Formula, Space group, System, Theory, Result
rhombohedral ZrCaN₂, No. 166, pressure: 4 GPa, r²SCAN, minimum optical phonon frequency ω_min at the Γ point (imaginary modes negative) 147.2 cm-1
tetragonal HfScO, No. 129, -, HSE06, minimum optical phonon frequency ω_min at the Γ point (imaginary modes negative) 103.7 cm-1
orthorhombic GaLuTe₃, No. 36, at the lattice parameters of ScGaTe₃, PET-OMat-S+D3(BJ) (machine-learned potential), minimum optical phonon frequency ω_min at the Γ point (imaginary modes negative) 30.51 cm-1
Sr2TaNbF14, Pm, "+1.5% biaxial strain in the (001) plane, other dimensions held", GGA-PBEsol, minimum optical phonon frequency ω_min at the Γ point (imaginary modes negative) 56.69 cm-1; average high-frequency dielectric constant 2.518; directionally averaged long-wavelength refractive index 1.587
ZrTa2Al4, I4/mmm, -, HSE06, minimum optical phonon frequency ω_min at the Γ point (imaginary modes negative) 104.3 cm-1
WPdNi2Ge2, P4mm, -, HSE06, minimum optical phonon frequency ω_min at the Γ point (imaginary modes negative) 91.61 cm-1
hexagonal ZnPt₄La, No. 187, -, SG4, minimum optical phonon frequency ω_min at the Γ point (imaginary modes negative) 36.11 cm-1
Ga3Al2AsSb4, R3m, "-2.4% uniaxial strain along [0001], other dimensions held", r²SCAN, minimum optical phonon frequency ω_min at the Γ point (imaginary modes negative) 35.13 cm-1
rhombohedral SnPb₃Se₄, No. 166, "under biaxial strain of -3% in the (0001) plane, other dimensions fixed", r²SCAN, minimum optical phonon frequency ω_min at the Γ point (imaginary modes negative) 42.35 cm-1
tetragonal CdNi₂Sc₃, No. 123, -, r²SCAN, minimum optical phonon frequency ω_min at the Γ point (imaginary modes negative) 80.97 cm-1
hexagonal AlAuTi, No. 187, -, r²SCAN, minimum optical phonon frequency ω_min at the Γ point (imaginary modes negative) 99.06 cm-1; ab-plane electron-phonon resistivity at 300 K 50.85 μΩ-cm; phonon contribution to the c-axis resistivity at 300 K 21.62 μΩ-cm; dimensionless electron–phonon coupling λel-ph 0.423; electronic MFP λe (T = 300 K) 4.242 nm
orthorhombic ordered GaP₀.₆Sb₀.₄, No. 44, -, GGA-PBEsol, minimum optical phonon frequency ω_min at the Γ point (imaginary modes negative) 45.78 cm-1; mean phonon thermal conductivity κph at a temperature of 300 K 16.51 W m⁻¹ K⁻¹; average lattice thermal conductivity of the isotopically pure crystal at 300 K 16.92 W m⁻¹ K⁻¹
monoclinic ordered Cu₂CdSi₀.₅Ge₀.₅S₄, No. 6, -, r²SCAN, minimum optical phonon frequency ω_min at the Γ point (imaginary modes negative) 50.22 cm-1
rhombohedral Zr₃N₂, No. 166, -, GGA-PBEsol, minimum optical phonon frequency ω_min at the Γ point (imaginary modes negative) 94.10 cm-1
trigonal Cd₄Zn₂SeTe₅, No. 156, "under biaxial strain of +3% in the (0001) plane, other dimensions fixed", r²SCAN, minimum optical phonon frequency ω_min at the Γ point (imaginary modes negative) 21.65 cm-1
rhombohedral ordered Cd₀.₂₅Zn₀.₇₅Se, No. 160, -2.4% isotropic strain within the (11-20) plane, HSE06, minimum optical phonon frequency ω_min at the Γ point (imaginary modes negative) 32.95 cm-1
Hf3InN, Pm-3m, -, HSE06, minimum optical phonon frequency ω_min at the Γ point (imaginary modes negative) -79.50 cm-1
SiGe4C, P3m1, at 4.5 GPa, PET-OMat-S (machine-learned potential), minimum optical phonon frequency ω_min at the Γ point (imaginary modes negative) 58.47 cm-1
rhombohedral RbCd₄P₂Bi, No. 166, -, r²SCAN, minimum optical phonon frequency ω_min at the Γ point (imaginary modes negative) 26.09 cm-1
ScZr3Sn2, P-4m2, -, MACE-MPA-0 (machine-learned potential), minimum optical phonon frequency ω_min at the Γ point (imaginary modes negative) 59.99 cm-1
In2GaAs3, Imm2, -, GGA-PBEsol, minimum optical phonon frequency ω_min at the Γ point (imaginary modes negative) 51.15 cm-1; mean phonon thermal conductivity κph at a temperature of 300 K 15.04 W m⁻¹ K⁻¹; average lattice thermal conductivity of the isotopically pure crystal at 300 K 15.09 W m⁻¹ K⁻¹
Ta2V3Fe, R-3m, -, GGA-PBEsol, minimum optical phonon frequency ω_min at the Γ point (imaginary modes negative) 143.7 cm-1
VMo2CrO6, R3, at 8 GPa, GGA-PBEsol, minimum optical phonon frequency ω_min at the Γ point (imaginary modes negative) 231.3 cm-1
rhombohedral Ge₉C, No. 160, -, r²SCAN, minimum optical phonon frequency ω_min at the Γ point (imaginary modes negative) 51.16 cm-1